According to HSE, Mg4La2PdAu [Amm2] has a D(E) averaged from about 0.4 eV below to about 0.4 eV above EF of 0.489 states/eV per atom.
According to LDA+U, InCoF6 [R-3] (remark: doubtful: the cell's symmetry or starting geometry may have kept it from a lower structure) has a degree of spin polarisation around EF of -99.83 %.
At the r²SCAN level, AlPtSr₂ (112̄0) [R3m] (6.5 Å thick film) shows a surface energy σ of 0.7 J/m².
At the r²SCAN level, Ca3Zn2Si4 [C2/m] shows an E_f of -0.5 eV atom⁻¹.
According to GGA-PBEsol, a neutral Ni-on-Fe antisite in FeCoNi4 [Pmm2] (36-atom cell) has a D(E) averaged from about 0.4 eV below to about 0.4 eV above EF of 1.148 states/eV per atom, a degree of spin polarisation around EF of -58.61 %, a cell spin magnetic moment of 39.17 Bohr magnetons and a maximum spin magnetic moment on a single atom of 2.704 Bohr magnetons.
According to r²SCAN, the Cd_Al defect in 211 MAX phase AlNb₂C (1 out of 8) has a ΔE_sub of 1.1 eV.
At the HSE12s level, a nanosheet of SnZrSe₄ [Cmc2₁] (thickness of 3 layers) shows a calculated energy band gap of 1.1 eV.
At the GGA-PBEsol level, the Pd_Pt defect (12-fold site) in Pt₅CrAs [P4/mmm] (1 out of 20) shows a D(E) averaged from about 0.4 eV below to about 0.4 eV above EF of 0.757 states/eV per atom, a degree of spin polarisation around EF of 68.46 %, a cell spin magnetic moment of 12.73 Bohr magnetons and a maximum spin magnetic moment on a single atom of 2.946 Bohr magnetons.
According to GGA-PBEsol, VHf₄N₄ (100) [I4/m] (10.3 Å thick film) has a surface energy σ of 2.2 J/m².
At the GGA-PBEsol level, the C_N defect (site 2 of 2) in Ga₆N₂PAs₃ [P1] (1 out of 4) shows a D(E) averaged from about 0.4 eV below to about 0.4 eV above EF of 0.122 states/eV per atom.
At the SevenNet-0 (machine-learned potential) level, Pb₄SO₇ [R3] shows a frequency of the highest optical mode at Γ in the computed cell of 509.8 cm⁻¹.
At the r²SCAN level, Rb substituting for Cs (next to 6 H) in Cs3H2Br [P-3m1] (1 in 12) shows a unit-cell parameter a of 4.724 Å, a unit-cell parameter c of 11.64 Å, a mean dopant-site bond length (CN = 6) of 3.167 Å and a relative change in volume per atom of -1.270 %.
According to HSE, GaCa₂GeAs (010) [P2₁/m] (8.3 Å thick film) has a calculated direct gap Eg,dir of 0.345 eV.
At the HISS level, Ga₄NPAs₂ (100) [I4̄2m] (13.3 Å thick film) shows a VBM depth below vacuum of 5.0 eV.
At the r2SCAN+D3(BJ) level, MoW₂Se₂S₂Te₂ [Cm] (remark: doubtful) shows an effective mass of electrons of 0.63 m0.
At the HSEsol level, S substituting for F in matlockite-type BaFI [P4/nmm] (1 in 8) shows a calculated width of the largest electronic gap close to EF of 3.175 eV, a calculated energy of the lowest unoccupied state relative to the highest occupied state of 0.746 eV, a cell spin magnetic moment of 1 Bohr magnetons and a maximum spin magnetic moment on a single atom of 0.406 Bohr magnetons.
At the optB86b-vdW level, the neutral Vac_Hf defect in Co₄VHf [F4̄3m] (24-atom simulation cell, with respect to the elemental phases) (remark: doubtful: it includes the strain energy of another functional's geometry) shows an E_f of 3.1 eV.
At the GGA-PBEsol level, a neutral Al vacancy (site 2 of 3) in Ti3CuAl2 [P2/m] (24-atom cell, from the pure elements) shows an E_f of 2.8 eV.
According to optB86b-vdW, the neutral Znᵢ defect in Zn₃NiSc [Pm3̄m] (supercell size: 30 atoms) has a D(E) averaged from about 0.4 eV below to about 0.4 eV above EF of 0.470 states/eV per atom.
According to HSE, the neutral V_K defect in TlKSe₂ [I4/mcm] (supercell size: 32 atoms) has a calculated width of the largest electronic gap close to EF of 1.896 eV and a calculated energy of the lowest unoccupied state relative to the highest occupied state of 0.000 eV.
According to WC, a neutral S-on-Se antisite (site 1 of 2) in CdZn5S4Se2 [Pm] (24-atom cell, from the pure elements) (remark: doubtful: it includes the strain energy of another functional's geometry) has an E_f of -0.2 eV.
At the r²SCAN level, the neutral V_Zn defect in ZnNiCoTi [F4̄3m] (supercell size: 32 atoms) shows a D(E) averaged from about 0.4 eV below to about 0.4 eV above EF of 0.701 states/eV per atom.
At the GGA-PBEsol level, the Mg_In defect (site 1 of 5) in GaIn₅PSb₅ [Cm] (1 out of 15) shows a ΔE_sub of 0.0 eV.
According to vdW-DF-C09, the As_Ir defect in L10 IrNb (1 out of 16) has a D(E) averaged from about 0.4 eV below to about 0.4 eV above EF of 0.772 states/eV per atom.